Calculated properties

formula; space group; system; method; remark; result
N on Si's site with added H near the interface of pseudomorphic Si0.75Ge0.25 on Si(001); -; 0.3 Å into the Si0.75Ge0.25 from interface 1; HSE06; "one site in one model; this method missed its lab check"; isotropic 73Ge hyperfine parameter at the most spin-polarized atom in charge state +1 -26.0 MHz
reaction Cu(P(CH3)3)(acac)(g) + 7/2 O3(g) → Cu(s) + CH3C(O)CHCO(g) + P(CH3)3(g) + CO2(g) + 7/2 O2(g) + 3/2 H2O(g); -; acac: acetylacetonate; ωB97M(2) with measured sublimation enthalpies; the same calculation in ωB97M-V missed its lab check; ΔH(298 K) of reaction -12.33 eV
monoclinic ZrO₂; -; C–Ge complex (C_O–Ge_Zr), charge -1, spin 1/2, on the O site with 4 Zr at a mean 2.21 Å, about C1 symmetry, nucleus: Ge with 3 O at 1.81 to 1.87 Å and 1 C at 1.91 Å, part of the defect, 1.91 Å from the atom with the most spin; HSE06; "this charge is never the stable one; the isotropic part lacks core polarization"; "⁷³Ge hyperfine principal value A_1 (ordered by increasing magnitude) 29.7 MHz; germanium-73 hyperfine tensor eigenvalue with the middle absolute value 31.3 MHz; germanium-73 hyperfine interaction along the principal axis of strongest coupling 32.3 MHz"
silver at the Σ11 [11̄0](113) symmetrical tilt grain boundary in body-centered cubic molybdenum; -; substituting for Mo, 3.04 solute atoms per nm²; r2SCAN + Landauer transport; "this method missed its lab check on pure metals' clean boundaries; may not be converged"; "RA_doped − RA_clean 0.233 fΩ m²; area-normalized resistance 1.09 fΩ m²; 1 − T̄ (T̄ = mean electron transmission probability) 57.1 %; specific Landauer conductance (per unit area) 0.5234 ×10¹⁵ S/m²"
Si; Fd3̄m; ordered alloy with lead at a site fraction x = 1/16 on the silicon sublattice, neutral Si15Pb cell of symmetry F-43m; r²SCAN; good to about 1 Å³; ΔV per Pb atom vs. the undoped host 15.6 Å3
alpha-quartz SiO₂; P3₂21; Mg–K complex (Mg_Si–Kᵢ), in its lowest form at each charge; DD-r2SCAN; "the supercell may bias an open shell's anisotropy; depends on the cell's size; not checked against measurements"; "rate of change of formation energy with (001) in-plane biaxial tensile strain at charge 0 -248 meV/%; minimum ∂E_form/∂ε over orientations, uniaxial tension along [100] with lateral relaxation, charge state 0 -157 meV/%; strain derivative of the defect formation energy for uniaxial stress along [100] (tensile strain positive), charge state 0, maximum over defect orientations -41 meV/%"
orthorhombic nickel silicide NiSi; Pnma; off-center substitutional C on the Ni site, MnP type structure, 96-site supercell; r²SCAN; -; "intermediate principal component of the force-dipole tensor -0.8 eV; largest eigenvalue of the elastic dipole tensor 10.6 eV"
reaction Ru(C6H6)(chd)* → Ru(C6H6)* + chd* on Ru(10-15) precovered with 5.9 NH per nm²; -; 1.69 nm² cell, chd: 1,3-cyclohexadiene; RPBE//rev-vdW-DF2; "the barrier may be far too high, as the path may not begin at the reactant's lowest pose; the layer rearranges into a higher form than its reference, and a lower one may exist; the search may have missed a lower arrangement of the layer; DFT didn't follow the whole path; it binds differently on the clean surface"; difference in gas-referenced transition-state energy between the covered and clean surfaces (covered − clean) 2.64 eV
bare β-Ga2O3(010); -; "N atom (bonded to 2 C and Hf, and to Ga of the surface; N-C 1.49 to 1.50 Å, N-Hf 2.20 Å, N-surface Ga 2.02 Å) of intact adsorbed HfCp(NMe2)3, coverage 0.73 per nm²"; HSE06 ΔSCF on r2SCAN+rVV10 geometries; "its lab check passed, but had no case like this; the surface is metastable, as it has a lower form; partly dissociated, with a bond stretched by over 18%; a bond of the surface opens"; N 1s BE (vs. E_vac of the adsorbate-free surface, one-point calibration to experiment) 404.89 eV
non-crystalline InGaZnO₄; -; "Ga atom (with a share of the trapped electrons; neighbours O at 1.87, 1.89 and 1.90 Å; nearest metal Zn at 2.63 Å; 1.89 Å from the defect) at an O vacancy holding one H (charge -1; as H on metal; the missing O was bonded to 1 Ga and 3 Zn; nearest metals Zn at 1.6 Å, Zn at 1.8 Å, Ga at 1.9 Å, Zn at 2.0 Å and In at 3.4 Å)"; r2SCAN ΔSCF; "not checked against measurements; a learned potential made the glass; metals trap two of the electrons, and in HSE06 such forms are almost never as stable as charge +1; without the cell's charged background, about 0.2 eV higher per unit of positive charge"; E_B(Ga 2p) − ⟨E_B(Ga 2p, defect-free film)⟩ -0.47 eV
orthorhombic ruthenium silicide Ru₂Si; Pnma; freestanding [100]-oriented nanowire, 0.61 nm in diameter,, 12 atoms per repeat, as Ru8Si4; r²SCAN; -; "fraction of bulk bonds broken in the ideal cut (bond cutoff 2.94 Å) 40 %; fraction of undercoordinated atoms in the ideal bulk-cut structure 100 %"
sapphire (Al₂O₃); -; Zn–Cu complex (Zn_Al–Cuᵢ), charge +1, spin 1/2, about C1 symmetry, nucleus: O with 3 Al at 1.84 to 1.96 Å, 1 Cu at 2.09 Å and 1 Zn at 2.11 Å, 2.09 Å from the atom with the most spin; DD-PBE0 on HSE06 geometries; -; "¹⁷O isotropic hyperfine coupling constant 4.09 MHz; ¹⁷O anisotropic hfi parameter (A∥ − a)/2 -0.62 MHz; ¹⁷O nuclear quadrupole coupling e²Qq/h 1.53 MHz; Voronoi spin population of the atom -0.005 electrons"